First-principles data

## CaHgSn (P6_3mc, hexagonal)
r²SCAN results
plasma frequency ω_p: 1.57 eV
root mean square (RMS) electron velocity on the Fermi surface: 4.51 ×10⁵ m/s
resistivity–mean free path product (ρλ): 101 ×10⁻¹⁶ Ω m²
lowest Drude plasma frequency: 1.12 eV
Drude plasma energy (maximum over directions): 1.76 eV
product of bulk resistivity and mean free path (ρ_0λ) along the optimal axis: 83.5 ×10⁻¹⁶ Ω m²

## La3GeTe2 (Immm, orthorhombic)
r2SCAN+rVV10 results
plasma frequency ω_p: 3.26 eV
root mean square (RMS) electron velocity on the Fermi surface: 6.06 ×10⁵ m/s
resistivity–mean free path product (ρλ): 28.5 ×10⁻¹⁶ Ω m²
lowest Drude plasma frequency: 3.00 eV
Drude plasma energy (maximum over directions): 3.47 eV
product of bulk resistivity and mean free path (ρ_0λ) along the optimal axis: 25.7 ×10⁻¹⁶ Ω m²

## Au2CuAl (P4/mmm, tetragonal)
r²SCAN results
plasma frequency ω_p: 8.13 eV
root mean square (RMS) electron velocity on the Fermi surface: 12.3 ×10⁵ m/s
resistivity–mean free path product (ρλ): 9.30 ×10⁻¹⁶ Ω m²
lowest Drude plasma frequency: 7.60 eV
Drude plasma energy (maximum over directions): 8.39 eV
product of bulk resistivity and mean free path (ρ_0λ) along the optimal axis: 8.80 ×10⁻¹⁶ Ω m²

## Ca3In3Ga8 (Immm, orthorhombic)
r²SCAN results
plasma frequency ω_p: 4.86 eV
root mean square (RMS) electron velocity on the Fermi surface: 7.82 ×10⁵ m/s
resistivity–mean free path product (ρλ): 17.5 ×10⁻¹⁶ Ω m²
lowest Drude plasma frequency: 3.77 eV
Drude plasma energy (maximum over directions): 5.48 eV
product of bulk resistivity and mean free path (ρ_0λ) along the optimal axis: 14.9 ×10⁻¹⁶ Ω m²

## anti-ThCr2Si2-type Dy2BiO2
r²SCAN results
plasma frequency ω_p: 4.82 eV
root mean square (RMS) electron velocity on the Fermi surface: 12.4 ×10⁵ m/s
resistivity–mean free path product (ρλ): 26.2 ×10⁻¹⁶ Ω m²
lowest Drude plasma frequency: 0.28 eV
Drude plasma energy (maximum over directions): 5.90 eV
product of bulk resistivity and mean free path (ρ_0λ) along the optimal axis: 17.5 ×10⁻¹⁶ Ω m²

## Zn7Al3 (C2/m, monoclinic)
r²SCAN results
plasma frequency ω_p: 10.46 eV
root mean square (RMS) electron velocity on the Fermi surface: 14.9 ×10⁵ m/s
resistivity–mean free path product (ρλ): 7.00 ×10⁻¹⁶ Ω m²
lowest Drude plasma frequency: 10.08 eV
Drude plasma energy (maximum over directions): 10.77 eV
product of bulk resistivity and mean free path (ρ_0λ) along the optimal axis: 6.61 ×10⁻¹⁶ Ω m²

## Sc2Mn3Si (P63/mmc)
r²SCAN results
plasma frequency ω_p: 2.18 eV
root mean square (RMS) electron velocity on the Fermi surface: 2.07 ×10⁵ m/s
resistivity–mean free path product (ρλ): 23.6 ×10⁻¹⁶ Ω m²
lowest Drude plasma frequency: 1.67 eV
Drude plasma energy (maximum over directions): 2.94 eV
product of bulk resistivity and mean free path (ρ_0λ) along the optimal axis: 14.3 ×10⁻¹⁶ Ω m²

## SrYPd2 (P4/mmm, tetragonal)
r²SCAN results
plasma frequency ω_p: 4.96 eV
root mean square (RMS) electron velocity on the Fermi surface: 6.39 ×10⁵ m/s
resistivity–mean free path product (ρλ): 14.0 ×10⁻¹⁶ Ω m²
lowest Drude plasma frequency: 4.81 eV
Drude plasma energy (maximum over directions): 5.03 eV
product of bulk resistivity and mean free path (ρ_0λ) along the optimal axis: 13.9 ×10⁻¹⁶ Ω m²